Relaxed structures from a DFT study of these cases:
- a regular Si-Si bond with added 2 H near the interface of SiO2 on relaxed Si0.25Ge0.75(001)
- a regular Si-Si bond near the interface of SiO2 on relaxed Si0.25Ge0.75(001)

They can include metastable forms and reference structures, such as a clean host or a free molecule. Learned potentials proposed many of the starting structures, and made any amorphous part.

A periodic cell (Ge70H6O72Si66, charge +2), relaxed in r2SCAN:
214
Lattice="11.2212 0 0 0 11.2212 0 0.0683 0.5976 30.4881" pbc="T T T"
O 10.544 5.522 0.045
O 11.174 0.322 0.314
O 5.491 9.23 0.274
Ge 6.715 1.219 0.494
Ge 1.648 7.43 0.458
O 3.655 11.004 0.541
Si 4.76 4.795 0.692
Si 1.022 1.47 0.801
Si 6.677 6.357 0.839
Si 10.106 10.397 0.797
Si 9.672 4.449 0.9
Si 2.778 0.351 1.864
Ge 5.666 2.945 1.931
Ge 2.896 5.828 1.852
Si 5.928 8.344 1.854
Ge 0.103 8.666 1.945
Ge 8.382 0.216 2.016
Ge 11.102 3.016 2.112
Ge 8.367 5.723 2.352
Ge 4.172 1.617 3.342
Ge 1.468 4.419 3.344
Ge 4.276 7.246 3.303
Ge 7.067 9.897 3.336
Ge 1.577 10.025 3.332
Ge 9.885 7.298 3.424
Ge 9.733 1.611 3.53
Ge 7.01 4.189 3.6
Ge 5.583 0.123 4.719
Ge 0.043 0.139 4.764
Si 2.834 3.021 4.769
Ge 5.585 5.746 4.819
Ge 0.041 5.8 4.786
Si 2.911 8.639 4.768
Si 8.478 8.619 4.826
Si 8.449 2.947 4.998
Ge 1.439 1.609 6.143
Ge 1.48 7.231 6.143
Ge 7.009 1.505 6.213
Si 4.172 4.371 6.192
Si 9.865 4.396 6.208
Ge 7.066 7.188 6.157
Si 4.235 9.985 6.169
Si 9.853 9.99 6.179
Ge 2.846 0.171 7.557
Ge 0.03 2.997 7.579
Ge 5.593 2.975 7.57
Ge 2.822 5.781 7.583
Ge 8.466 5.777 7.589
Ge 0.028 8.607 7.57
Ge 5.635 8.608 7.556
Ge 8.468 11.352 7.598
Ge 4.207 1.587 9.022
Ge 9.846 1.586 9.003
Ge 7.054 4.348 8.995
Ge 1.437 4.369 9.018
Ge 4.226 7.206 8.989
Ge 9.837 7.207 9.016
Ge 1.453 9.986 9.009
Ge 7.054 9.963 9.014
Si 2.844 3.003 10.407
Si 8.471 2.979 10.389
Ge 11.216 5.748 10.415
Ge 5.613 5.764 10.388
Si 2.855 8.596 10.397
Si 8.437 8.597 10.402
Ge 0.027 11.388 10.425
Ge 5.639 11.388 10.416
Si 9.808 9.97 11.747
Ge 1.465 1.621 11.807
Ge 7.085 1.611 11.798
Si 9.819 4.336 11.786
Si 4.214 4.375 11.773
Ge 1.453 7.166 11.765
Ge 7.033 7.192 11.778
Si 4.236 9.971 11.763
Ge 8.421 5.731 13.149
Ge 11.18 8.551 13.093
Ge 11.241 3.017 13.223
Ge 5.657 3.064 13.166
Ge 2.826 5.723 13.207
Ge 5.587 8.581 13.193
Ge 2.906 11.396 13.159
Ge 8.485 11.375 13.188
Ge 1.389 9.966 14.42
Ge 4.34 1.617 14.583
Ge 9.841 1.609 14.64
Ge 9.834 7.093 14.555
Ge 4.141 7.193 14.637
Ge 7.084 9.93 14.58
Ge 1.448 4.35 14.732
Ge 6.998 4.471 14.688
Si 8.506 8.534 15.927
Si 2.665 8.603 15.913
Si 2.883 2.88 16.048
Si 8.43 3.032 15.988
Ge 0.079 11.352 15.953
Ge 5.755 11.376 15.997
Ge 11.241 5.824 16.136
Ge 5.563 5.927 16.145
Ge 3.771 10.376 17.027
Si 2.039 0.864 17.12
Si 10.308 9.513 17.106
Si 7.216 1.56 17.336
Si 0.839 7.843 17.253
Si 4.267 4.305 17.388
Si 7.058 7.396 17.427
Ge 9.908 4.213 17.491
H 10.93 3.168 17.962
O 8.425 0.899 18.263
O 7.746 6.284 18.385
Si 5.551 2.673 18.545
O 3.308 5.088 18.513
O 6.483 8.554 18.456
H 3.974 10.018 18.495
O 9.884 9.931 18.645
O 1.859 0.805 18.778
O 1.035 7.719 18.9
O 4.366 1.613 18.969
Si 8.891 5.518 19.227
Si 9.003 11.083 19.363
Si 2.927 1.591 19.711
O 0.9 5.234 19.66
O 2.272 3.045 19.843
Si 2.385 4.628 19.767
O 9.953 6.628 19.773
O 6.222 3.182 19.931
Si 6.648 9.168 19.949
Si 0.335 6.721 19.967
O 7.698 10.389 20.034
O 9.965 0.62 20.447
O 8.163 4.843 20.519
O 5.205 9.696 20.498
Si 6.717 4.282 20.984
O 5.593 5.444 21.045
O 7.144 8.013 20.997
O 3.186 0.995 21.175
O 2.991 5.107 21.178
O 3.948 7.511 21.256
O 0.683 7.178 21.475
Si 4.224 5.983 21.697
Si 4.407 8.988 21.727
Si 10.55 11.457 21.915
O 10.048 9.938 22.134
O 3.119 9.827 22.207
O 0.937 11.451 22.174
O 6.863 3.525 22.396
Si 2.544 11.341 22.356
Si 6.928 7.992 22.603
O 5.517 8.759 22.92
O 9.886 1.215 23.014
Si 0.509 6.917 23.052
O 6.915 6.476 23.164
O 4.233 5.854 23.316
O 11.04 5.485 23.362
O 8.127 8.693 23.384
Si 9.655 9.141 23.467
O 10.732 7.988 23.714
O 3.072 0.659 23.798
O 1.926 7.021 23.815
Si 6.57 3.063 23.902
O 5.174 2.267 24.046
Si 9.306 1.947 24.322
O 7.695 1.992 24.35
O 9.822 3.456 24.308
Si 3.207 6.316 24.475
Si 10.145 4.983 24.604
Si 7.197 5.922 24.657
Si 4.07 1.396 24.829
O 6.591 4.421 24.816
O 9.681 10.082 24.75
O 8.8 5.849 24.858
O 2.785 5.013 25.328
O 3.93 7.374 25.471
O 9.798 1.235 25.703
O 3.195 2.429 25.71
O 6.543 6.979 25.729
O 4.755 11.581 25.905
O 11.009 5.073 25.973
Si 10.218 10.923 25.967
O 0.612 10.801 26.108
Si 3.22 3.884 26.376
Si 5.205 7.597 26.427
O 5.241 9.166 26.882
O 4.659 4.24 27.042
Si 4.499 10.591 27.156
O 9.57 10.283 27.324
O 2.904 10.418 27.37
Si 10.783 5.048 27.549
Si 1.417 11.007 27.492
O 2.209 3.844 27.619
O 5.043 6.764 27.827
O 1.337 1.347 27.873
O 9.242 5.495 27.895
O 10.994 3.569 28.207
Si 5.194 5.197 28.209
O 0.547 6.166 28.208
Si 1.228 2.857 28.408
O 6.754 4.793 28.432
O 0.629 10.144 28.636
O 5.03 11.18 28.621
Si 10.271 9.761 28.673
Si 8.132 5.305 29.018
O 10.191 8.149 28.958
Si 0.15 7.089 29.48
O 4.452 4.98 29.631
H 8.487 7.514 29.553
H 7.415 2.301 29.683
O 7.732 6.884 29.665
O 9.48 10.435 29.908
O 1.652 2.839 29.964
H 5.518 9.186 30.034
Si 5.117 11.452 30.225
O 8.66 4.437 30.271
H 2.722 9.026 30.366

A periodic cell (Ge70H6O72Si66, charge +2), relaxed in r2SCAN:
214
Lattice="11.2212 0 0 0 11.2212 0 0.0683 0.5976 30.4881" pbc="T T T"
O 10.562 5.57 0.03
O 5.554 9.219 0.233
O 11.151 0.337 0.325
Ge 6.703 1.204 0.526
Ge 1.677 7.429 0.464
O 3.69 10.942 0.569
Si 4.777 4.791 0.715
Si 1.042 1.45 0.793
Si 6.688 6.311 0.779
Si 10.108 10.377 0.798
Si 9.77 4.535 0.97
Si 5.936 8.295 1.826
Si 2.789 0.316 1.865
Ge 2.899 5.81 1.853
Ge 0.112 8.649 1.943
Ge 8.383 0.185 2.027
Ge 5.654 2.933 1.958
Ge 11.138 2.998 2.127
Ge 8.329 5.708 2.359
Ge 4.274 7.241 3.297
Ge 7.055 9.858 3.33
Ge 1.573 10.008 3.34
Ge 4.169 1.587 3.353
Ge 1.486 4.422 3.363
Ge 9.889 7.273 3.418
Ge 9.728 1.599 3.528
Ge 7.016 4.157 3.62
Ge 5.587 0.093 4.722
Ge 0.045 0.132 4.764
Si 2.839 3.001 4.777
Ge 5.589 5.739 4.812
Ge 0.04 5.787 4.796
Si 2.914 8.621 4.768
Si 8.48 8.598 4.821
Si 8.456 2.926 5.013
Ge 1.482 7.219 6.147
Ge 7.011 1.48 6.217
Ge 1.441 1.595 6.151
Si 4.181 4.36 6.19
Si 9.869 4.381 6.219
Ge 7.071 7.172 6.16
Si 4.235 9.966 6.175
Si 9.855 9.974 6.174
Ge 2.85 0.155 7.561
Ge 0.034 2.982 7.587
Ge 5.598 2.96 7.569
Ge 2.827 5.767 7.583
Ge 8.467 5.763 7.594
Ge 0.03 8.595 7.571
Ge 5.638 8.592 7.559
Ge 8.471 11.331 7.6
Ge 4.209 1.576 9.024
Ge 9.846 1.57 9.006
Ge 7.055 4.334 8.999
Ge 1.442 4.358 9.022
Ge 4.229 7.192 8.992
Ge 9.838 7.196 9.019
Ge 7.055 9.948 9.018
Ge 1.453 9.974 9.012
Si 2.847 2.992 10.411
Si 8.472 2.966 10.391
Ge 11.219 5.739 10.417
Ge 5.615 5.751 10.392
Si 2.857 8.584 10.399
Si 8.438 8.584 10.406
Ge 0.028 11.375 10.429
Ge 5.642 11.377 10.417
Ge 1.466 1.611 11.81
Ge 7.086 1.6 11.801
Si 9.82 4.325 11.786
Si 4.215 4.364 11.777
Ge 1.454 7.157 11.768
Ge 7.034 7.181 11.781
Si 4.237 9.961 11.764
Si 9.808 9.96 11.751
Ge 11.181 8.541 13.096
Ge 11.242 3.008 13.225
Ge 5.658 3.054 13.17
Ge 2.827 5.714 13.21
Ge 8.424 5.721 13.151
Ge 5.588 8.573 13.195
Ge 2.908 11.386 13.16
Ge 8.486 11.366 13.192
Ge 1.39 9.959 14.422
Ge 4.34 1.608 14.585
Ge 9.841 1.602 14.642
Ge 9.835 7.085 14.559
Ge 4.141 7.186 14.638
Ge 7.084 9.923 14.584
Ge 1.448 4.343 14.734
Ge 6.998 4.464 14.69
Si 8.506 8.526 15.929
Si 2.666 8.597 15.916
Si 2.883 2.873 16.049
Si 8.43 3.026 15.99
Ge 0.08 11.345 15.955
Ge 5.755 11.37 16.001
Ge 11.242 5.817 16.14
Ge 5.563 5.922 16.146
Ge 3.771 10.37 17.031
Si 2.039 0.858 17.123
Si 10.309 9.507 17.106
Si 7.214 1.557 17.338
Si 0.84 7.837 17.255
Si 4.265 4.301 17.389
Si 7.057 7.391 17.431
Ge 9.908 4.208 17.494
H 10.928 3.163 17.97
O 8.425 0.895 18.261
O 7.74 6.277 18.389
Si 5.55 2.672 18.549
O 3.301 5.088 18.507
O 6.484 8.552 18.458
H 3.973 10.013 18.499
O 9.884 9.927 18.645
O 1.859 0.802 18.781
O 1.034 7.717 18.903
O 4.365 1.611 18.973
Si 8.889 5.514 19.229
Si 9.005 11.081 19.361
Si 2.926 1.592 19.713
O 0.897 5.235 19.668
O 2.269 3.046 19.84
Si 2.383 4.629 19.765
O 9.949 6.628 19.771
O 6.218 3.185 19.936
Si 0.33 6.722 19.971
Si 6.649 9.168 19.951
O 7.7 10.389 20.035
O 9.97 0.621 20.44
O 8.164 4.841 20.523
O 5.207 9.7 20.499
Si 6.713 4.287 20.986
O 5.595 5.457 21.038
O 7.145 8.015 21
O 3.182 1.001 21.18
O 2.995 5.109 21.173
O 3.944 7.519 21.253
O 0.669 7.183 21.48
Si 4.224 5.99 21.691
Si 4.406 8.994 21.727
Si 10.548 11.466 21.913
O 10.04 9.95 22.137
O 3.119 9.834 22.208
O 0.933 11.457 22.18
O 6.848 3.539 22.403
Si 2.541 11.347 22.36
Si 6.927 7.996 22.606
O 5.516 8.762 22.921
O 9.877 1.232 23.001
Si 0.503 6.933 23.059
O 6.914 6.481 23.17
O 4.235 5.861 23.31
O 11.031 5.506 23.381
O 8.127 8.694 23.387
Si 9.651 9.157 23.474
O 10.74 8.014 23.725
O 3.072 0.665 23.801
O 1.927 7.025 23.811
Si 6.56 3.077 23.91
O 5.155 2.298 24.06
O 7.68 1.997 24.346
Si 9.294 1.963 24.308
O 9.788 3.479 24.284
Si 3.206 6.316 24.468
Si 10.128 4.994 24.612
Si 7.191 5.936 24.667
Si 4.063 1.405 24.837
O 6.591 4.433 24.828
O 9.661 10.106 24.751
O 8.794 5.872 24.88
O 2.787 5.005 25.311
O 3.919 7.374 25.469
O 9.807 1.265 25.688
O 3.171 2.415 25.731
O 6.532 6.994 25.735
O 4.774 11.588 25.895
O 10.989 5.046 25.989
Si 10.218 10.95 25.959
O 0.613 10.81 26.087
Si 3.189 3.881 26.377
Si 5.187 7.599 26.434
O 5.21 9.167 26.894
O 4.622 4.21 27.065
Si 4.501 10.612 27.153
O 9.578 10.34 27.328
O 2.903 10.498 27.368
Si 1.406 11.061 27.472
O 2.133 3.882 27.59
Si 10.774 5.099 27.563
O 1.263 1.408 27.812
O 5.024 6.743 27.818
O 9.252 5.612 27.905
Si 5.21 5.178 28.196
O 0.593 6.159 28.215
O 10.928 3.622 28.286
O 6.798 4.791 28.316
Si 1.181 2.89 28.405
O 0.641 10.239 28.647
O 5.051 11.201 28.611
Si 10.296 9.787 28.659
O 10.32 8.184 28.855
Si 8.062 5.521 28.953
Si 0.191 7.129 29.453
O 4.528 4.943 29.643
H 7.401 2.302 29.707
H 9.135 3.642 29.727
O 7.599 6.82 29.786
O 1.646 2.827 29.948
O 9.491 10.421 29.909
H 5.882 9.267 29.966
O 8.744 4.428 30.158
Si 5.136 11.43 30.221
H 2.761 9.032 30.41

A periodic cell (Ge70H6O72Si66, charge +2), relaxed in r2SCAN:
214
Lattice="11.2212 0 0 0 11.2212 0 0.0683 0.5976 30.4881" pbc="T T T"
O 11.13 0.332 0.321
O 5.399 9.291 0.427
O 3.584 11.112 0.431
Ge 1.574 7.352 0.49
Ge 6.642 1.137 0.61
Si 0.996 1.465 0.799
Si 4.807 4.813 0.769
Si 6.653 6.379 0.758
Si 10.092 10.371 0.804
Si 9.674 4.489 0.979
Si 5.876 8.388 1.722
Si 2.767 0.347 1.821
Ge 2.883 5.798 1.87
Ge 5.65 2.936 2.003
Ge 0.085 8.649 1.966
Ge 8.376 0.161 2.064
Ge 11.108 3.012 2.127
Ge 8.29 5.739 2.338
Ge 4.293 7.262 3.272
Ge 7.041 9.81 3.339
Ge 1.588 10.011 3.319
Ge 4.152 1.568 3.358
Ge 1.475 4.413 3.374
Ge 9.871 7.264 3.431
Ge 9.717 1.597 3.538
Ge 7.01 4.184 3.638
Ge 5.591 11.297 4.715
Ge 0.051 0.129 4.757
Si 2.828 2.986 4.785
Ge 0.031 5.783 4.803
Ge 5.56 5.754 4.808
Si 2.915 8.613 4.753
Si 8.47 8.595 4.835
Si 8.45 2.934 5.017
Ge 1.48 7.222 6.142
Ge 7.001 1.48 6.21
Ge 1.436 1.584 6.16
Si 4.175 4.357 6.188
Si 9.867 4.376 6.228
Ge 7.06 7.164 6.165
Si 4.231 9.96 6.171
Si 9.858 9.97 6.172
Ge 0.033 2.976 7.593
Ge 5.593 2.958 7.568
Ge 2.822 5.766 7.579
Ge 8.461 5.76 7.597
Ge 0.031 8.595 7.571
Ge 5.633 8.589 7.56
Ge 8.469 11.333 7.592
Ge 2.851 11.367 7.563
Ge 4.21 1.572 9.023
Ge 9.844 1.564 9.007
Ge 7.054 4.328 9.001
Ge 1.443 4.356 9.022
Ge 4.226 7.188 8.992
Ge 9.837 7.194 9.016
Ge 7.056 9.947 9.013
Ge 1.455 9.968 9.016
Si 2.85 2.99 10.409
Si 8.473 2.961 10.393
Ge 5.615 5.749 10.391
Ge 11.22 5.737 10.415
Si 2.86 8.579 10.402
Si 8.44 8.584 10.403
Ge 0.029 11.371 10.429
Ge 5.645 11.374 10.416
Ge 1.469 1.608 11.807
Ge 7.088 1.596 11.802
Si 9.825 4.322 11.786
Si 4.219 4.361 11.778
Ge 1.457 7.152 11.768
Ge 7.036 7.179 11.778
Si 4.243 9.958 11.764
Si 9.81 9.957 11.751
Ge 8.427 5.718 13.148
Ge 11.186 8.54 13.095
Ge 11.249 3.006 13.225
Ge 5.663 3.052 13.171
Ge 2.834 5.711 13.21
Ge 5.595 8.571 13.196
Ge 2.915 11.386 13.157
Ge 8.49 11.363 13.193
Ge 1.398 9.958 14.418
Ge 4.347 1.604 14.587
Ge 9.847 1.6 14.641
Ge 9.839 7.081 14.554
Ge 4.15 7.182 14.637
Ge 7.089 9.921 14.588
Ge 1.46 4.337 14.734
Ge 7.005 4.461 14.69
Si 8.515 8.522 15.929
Si 2.677 8.597 15.909
Si 8.438 3.024 15.99
Ge 0.09 11.346 15.952
Ge 5.763 11.37 16.008
Si 2.898 2.871 16.056
Ge 11.252 5.815 16.131
Ge 5.574 5.921 16.149
Ge 3.777 10.367 17.035
Si 2.047 0.857 17.124
Si 10.321 9.504 17.098
Si 0.849 7.835 17.238
Si 7.227 1.557 17.345
Si 4.285 4.299 17.398
Si 7.072 7.386 17.434
Ge 9.921 4.207 17.488
H 10.941 3.164 17.97
O 8.442 0.892 18.265
O 7.749 6.271 18.399
O 3.313 5.087 18.512
O 6.507 8.547 18.471
H 3.975 10.005 18.503
Si 5.569 2.67 18.572
O 9.901 9.918 18.641
O 1.866 0.807 18.785
O 1.044 7.714 18.887
O 4.376 1.61 18.976
Si 8.905 5.506 19.226
Si 9.029 11.075 19.357
Si 2.936 1.593 19.712
O 0.91 5.237 19.68
Si 2.396 4.63 19.768
O 9.96 6.622 19.779
O 2.285 3.048 19.855
O 6.223 3.152 19.985
Si 0.342 6.729 19.959
Si 6.678 9.167 19.958
O 7.729 10.386 20.046
O 10.005 0.616 20.43
O 8.182 4.825 20.522
O 5.236 9.697 20.512
Si 6.734 4.282 20.997
O 5.618 5.454 21.038
O 7.176 8.016 21.016
O 3.197 0.997 21.178
O 3.01 5.117 21.175
O 3.98 7.516 21.29
O 0.692 7.221 21.459
Si 4.249 5.979 21.696
Si 4.439 8.998 21.744
Si 10.576 11.467 21.904
O 10.042 9.961 22.141
O 3.149 9.832 22.222
O 0.959 11.442 22.196
O 6.875 3.59 22.45
Si 2.57 11.345 22.364
Si 6.956 8.002 22.617
O 5.554 8.78 22.938
O 9.913 1.257 22.979
Si 0.54 6.962 23.035
O 6.907 6.483 23.189
O 11.065 5.531 23.342
O 4.257 5.815 23.317
O 8.169 8.663 23.414
Si 9.682 9.167 23.484
O 10.79 8.039 23.729
O 3.121 0.672 23.795
O 1.967 7.04 23.782
Si 6.609 3.084 23.942
O 5.203 2.318 24.111
Si 9.348 1.979 24.294
O 9.811 3.507 24.266
O 7.731 2.001 24.361
Si 3.235 6.33 24.455
Si 10.174 5.022 24.577
Si 7.239 5.956 24.673
Si 4.087 1.414 24.849
O 9.691 10.13 24.752
O 6.689 4.426 24.916
O 8.842 5.907 24.858
O 2.792 5.06 25.35
O 3.975 7.403 25.418
O 9.882 1.292 25.669
O 3.167 2.452 25.684
O 6.575 6.975 25.776
O 11.038 5.079 25.949
O 4.771 11.628 25.942
Si 10.263 10.97 25.959
O 0.653 10.807 26.095
Si 3.189 3.893 26.364
Si 5.218 7.641 26.406
O 5.269 9.196 26.846
O 4.651 4.223 27.037
Si 4.533 10.614 27.191
H 7.058 4.382 27.255
O 9.599 10.387 27.324
O 2.935 10.42 27.371
Si 10.807 5.038 27.523
Si 1.454 11.021 27.487
O 2.206 3.873 27.629
O 1.386 1.375 27.823
O 9.242 5.501 27.831
O 4.982 6.777 27.791
O 6.84 4.8 28.113
O 10.972 3.545 28.156
Si 5.122 5.237 28.172
O 0.569 6.109 28.234
Si 1.22 2.858 28.396
Si 10.299 9.789 28.648
O 0.65 10.221 28.649
O 5.067 11.199 28.632
O 10.297 8.175 28.773
Si 8.16 5.522 28.984
Si 0.086 7.082 29.447
O 4.686 4.922 29.658
O 7.449 6.759 29.681
H 7.433 2.312 29.819
O 9.499 10.39 29.912
O 1.598 2.854 29.957
H 8.137 3.473 30.177
O 8.577 4.383 30.169
O 10.31 6.112 30.334
H 2.628 8.916 30.321
Si 5.094 11.325 30.265

A periodic cell (Ge70H6O72Si66, charge +2), relaxed in r2SCAN:
214
Lattice="11.2212 0 0 0 11.2212 0 0.0683 0.5976 30.4881" pbc="T T T"
H 2.715 8.454 0.007
O 10.629 5.594 0.106
O 11.085 0.25 0.429
Ge 1.679 7.423 0.447
O 3.586 11.154 0.414
Ge 6.691 1.163 0.464
O 5.374 9.325 0.455
H 2.965 2.99 0.69
Si 3.982 4.063 0.67
H 5.827 5.649 0.743
Si 6.988 6.582 0.713
Si 0.928 1.438 0.756
Si 10.043 10.292 0.847
Si 9.698 4.508 0.863
Si 5.935 8.443 1.713
Si 2.767 0.385 1.784
Ge 5.679 2.913 1.905
Ge 2.848 5.803 1.879
Ge 8.327 0.185 2.032
Ge 0.121 8.607 1.972
Ge 11.079 3.031 2.089
Ge 8.441 5.77 2.35
Ge 4.323 7.242 3.2
Ge 4.191 1.586 3.32
Ge 7.05 9.853 3.35
Ge 1.594 10.027 3.276
Ge 1.426 4.418 3.353
Ge 9.713 1.604 3.474
Ge 7.014 4.235 3.497
Ge 9.924 7.277 3.471
Ge 0.046 0.136 4.731
Si 2.834 3 4.748
Si 2.939 8.605 4.707
Ge 5.58 11.31 4.728
Ge 5.569 5.763 4.761
Si 8.481 8.617 4.839
Si 8.414 2.956 4.946
Ge 0.04 5.773 4.851
Ge 1.44 1.591 6.117
Si 4.19 4.364 6.142
Ge 1.509 7.228 6.117
Ge 7.061 7.163 6.129
Si 4.224 9.952 6.146
Ge 7.002 1.504 6.174
Si 9.835 4.367 6.199
Si 9.868 9.989 6.156
Ge 2.843 0.147 7.55
Ge 0.026 2.972 7.575
Ge 5.59 2.971 7.564
Ge 2.848 5.773 7.577
Ge 8.445 5.763 7.596
Ge 0.043 8.599 7.566
Ge 5.635 8.584 7.556
Ge 8.472 11.352 7.587
Ge 4.205 1.573 8.999
Ge 9.843 1.575 8.996
Ge 7.044 4.336 8.992
Ge 1.442 4.361 8.987
Ge 4.233 7.193 8.986
Ge 9.837 7.197 8.99
Ge 1.456 9.974 9.003
Ge 7.055 9.957 8.988
Si 2.841 2.992 10.409
Si 8.469 2.969 10.404
Ge 11.222 5.743 10.414
Ge 5.613 5.753 10.414
Si 2.857 8.584 10.413
Si 8.437 8.587 10.404
Ge 0.026 11.376 10.437
Ge 5.641 11.379 10.419
Si 9.807 9.96 11.746
Ge 1.462 1.612 11.805
Ge 7.081 1.599 11.799
Si 9.825 4.332 11.783
Si 4.207 4.362 11.777
Ge 1.454 7.154 11.765
Ge 7.036 7.186 11.78
Si 4.241 9.962 11.761
Ge 11.18 8.542 13.111
Ge 11.241 3.01 13.241
Ge 5.655 3.053 13.187
Ge 2.821 5.712 13.229
Ge 8.426 5.724 13.168
Ge 5.587 8.574 13.211
Ge 2.908 11.389 13.171
Ge 8.485 11.366 13.206
Ge 1.393 9.959 14.426
Ge 4.338 1.604 14.597
Ge 9.837 7.086 14.569
Ge 4.137 7.186 14.646
Ge 7.087 9.92 14.591
Ge 9.843 1.6 14.654
Ge 6.999 4.462 14.703
Ge 1.445 4.341 14.752
Si 8.506 8.525 15.943
Si 2.664 8.6 15.928
Si 8.431 3.025 16.01
Ge 0.085 11.342 15.969
Ge 5.754 11.363 16.016
Si 2.888 2.872 16.069
Ge 11.234 5.813 16.162
Ge 5.558 5.92 16.16
Si 2.044 0.858 17.145
Si 10.305 9.509 17.125
Ge 3.771 10.367 17.05
Si 0.836 7.84 17.265
Si 7.213 1.549 17.352
Si 4.26 4.305 17.414
Si 7.052 7.392 17.438
Ge 9.902 4.207 17.527
H 10.928 3.16 17.983
O 8.421 0.888 18.272
O 7.737 6.268 18.377
O 3.283 5.094 18.51
O 6.479 8.556 18.45
H 3.978 10.006 18.515
Si 5.552 2.67 18.568
O 9.883 9.931 18.657
O 1.862 0.801 18.795
O 1.039 7.727 18.904
O 4.358 1.625 18.994
Si 8.881 5.531 19.251
Si 8.998 11.078 19.388
Si 2.917 1.601 19.739
O 0.878 5.25 19.661
O 2.251 3.054 19.831
Si 2.363 4.639 19.776
O 9.944 6.655 19.753
O 6.284 3.165 19.92
Si 0.324 6.742 19.98
Si 6.635 9.157 19.957
O 7.69 10.376 20.037
O 9.96 0.621 20.459
O 8.157 4.872 20.543
O 5.188 9.686 20.484
Si 6.725 4.264 21.009
O 5.557 5.381 21.047
O 7.122 7.989 20.986
O 3.174 1.013 21.2
O 2.963 5.12 21.18
O 3.972 7.496 21.279
O 0.663 7.224 21.473
Si 4.213 5.961 21.725
Si 4.407 8.986 21.736
Si 10.545 11.473 21.94
O 3.115 9.826 22.193
O 10.003 9.973 22.168
O 0.935 11.434 22.171
O 6.898 3.488 22.398
Si 2.54 11.337 22.379
Si 6.912 7.967 22.601
O 5.532 8.79 22.913
O 9.917 1.269 23.018
O 6.832 6.454 23.15
Si 0.495 6.95 23.057
O 10.974 5.537 23.31
O 4.204 5.812 23.334
O 8.147 8.607 23.363
Si 9.636 9.152 23.498
O 10.775 8.057 23.742
O 3.071 0.642 23.815
O 1.921 7.002 23.793
Si 6.589 3.029 23.912
O 5.225 2.177 24.004
O 7.756 2.024 24.39
Si 9.368 1.974 24.361
O 9.909 3.473 24.375
Si 3.19 6.313 24.497
Si 10.125 5.035 24.59
Si 7.133 5.902 24.649
Si 4.092 1.382 24.836
O 6.534 4.398 24.798
O 8.736 5.83 24.797
O 9.563 10.088 24.78
O 2.765 5.039 25.379
O 3.915 7.402 25.444
O 9.879 1.224 25.706
O 3.244 2.476 25.654
O 6.5 6.954 25.724
O 10.984 5.273 25.936
O 4.752 11.584 25.926
Si 10.203 10.89 25.983
O 0.588 10.643 26.079
Si 3.247 3.894 26.397
Si 5.176 7.599 26.436
O 5.243 9.168 26.845
O 4.685 4.249 27.05
Si 4.505 10.577 27.175
O 9.56 10.325 27.366
O 2.901 10.396 27.35
Si 1.413 10.98 27.434
Si 10.733 5.093 27.507
O 1.307 1.351 27.633
O 2.232 3.801 27.633
O 4.973 6.767 27.82
O 9.229 5.578 27.898
O 10.923 3.54 27.971
Si 5.195 5.218 28.233
Si 1.131 2.817 28.252
O 0.6 6.043 28.263
O 6.757 4.865 28.461
O 5.028 11.17 28.622
Si 10.304 9.75 28.674
O 0.63 10.27 28.676
O 10.392 8.145 28.797
Si 8.106 5.505 29.049
Si 0.21 7.074 29.445
O 4.376 4.966 29.598
H 7.479 2.355 29.75
O 7.741 6.972 29.704
O 1.385 2.72 29.836
O 9.482 10.299 29.957
O 8.693 4.539 30.243
Si 5.099 11.35 30.24
